Calculated properties

formula & space group & system & theory & remark & result \\
\hline
GaBiO$_{4}$ & Cmmm, No. 65 & +2.25% [100]/[001] shear strain & BEEF-vdW & - & strain energy 0.938 meV/atom; shear stress 1.068 GPa \\
open-framework Si (Si24) & Cmcm & +0.5% biaxial strain in the (010) plane & SCAN+rVV10 & - & strain energy 0.585 meV/atom; avg. in-plane stress (+ = tension) 0.927 GPa \\
Pb3Ge5 & Amm2 & +2.25% biaxial strain in the (010) plane & PET-OMat-S (machine-learned potential) & doubtful: it relaxed to a cell whose proportions differ from the given one's by over 8% & strain energy 3.541 meV/atom; avg. in-plane stress (+ = tension) 0.838 GPa \\
ordered RbKSe$_{0.5}$S$_{0.5}$ & Pmn2$_{1}$, No. 31 & biaxial ε$_{∥}$ = -1%, (010) plane & r2SCAN & - & strain energy 0.840 meV/atom; avg. in-plane stress (+ = tension) -0.396 GPa \\
Sr$_{2}$AlNbO$_{6}$ & Fm$\bar{3}$m, No. 225 & biaxial ε$_{∥}$ = +2%, (111) plane & PET-OMAD-S (machine-learned potential) & - & strain energy 10.20 meV/atom; avg. in-plane stress (+ = tension) 6.812 GPa \\
RbPtO$_{6}$Cl & P312, No. 149 & uniaxial strain ∥ [0001]: +0.5% & PBEsol & - & strain energy 0.070 meV/atom; uniaxial tensile stress (negative in compression) 0.315 GPa \\
ordered BaMgSe$_{0.5}$S$_{1.5}$ & Pmm2, No. 25 & uniaxial strain ∥ [001]: -1% & PET-OMat-S+D3(BJ) (machine-learned potential) & - & strain energy 0.656 meV/atom; uniaxial tensile stress (negative in compression) -0.824 GPa \\
ordered In$_{0.25}$Al$_{0.75}$Sb & I$\bar{4}$2m, No. 121 & under biaxial strain of +2% in the (100) plane, other dimensions fixed & PBEsol & - & strain energy 8.261 meV/atom; avg. in-plane stress (+ = tension) 2.085 GPa \\